Calculated properties

* B1 Pt3 Sc1 [P4mm]: r2SCAN average volume per atom 15.0 Å³ per atom
* Ca1 Sn1 Y2 [P4/mmm], spin-orbit: if heavy: Eliashberg theory (on r2SCAN's linear response, with PBEsol's spin-orbit correction) ξ_clean (r²SCAN, incl. spin-orbit coupling correction, if any) 644 nm, electron–phonon coupling constant times mean square phonon energy (r2SCAN, including any spin–orbit correction) 79 meV²